Crystal; Case; Theory; Remark; EB(In 3d5/2) (adsorbate-free surface E_vac = 0, calibrated to one experimental line) [eV]
clean bixbyite In₂O₃(111) surface; "surface In atom (bonded to 5 O, and to N of the adsorbate; 0.9 Å below the adsorbate-free surface's top heavy atom) beside intact adsorbed aniline, coverage 0.56 per nm²"; HSE06 ΔSCF on r2SCAN+rVV10 geometries; its calibration, in a metal, may not carry over; 449.24